Simulation summary

r2SCAN run on InGaZnO4 (amorphous, quench rate = 270 K/ps), O atom (bonded to 2 In and 1 Ga; 2.99 Å from the defect) at interstitial H (charge -1; as H on metal; nearest metals In at 1.9 Å, In at 1.9 Å, Zn at 2.9 Å, Ga at 3.1 Å and Zn at 3.7 Å) (remark: such values missed their lab check; a learned potential made the glass; usually not the lowest form at this charge) finished: NQCC C_Q for ¹⁷O = 5.53 MHz, EFG asymmetry parameter η = 0.85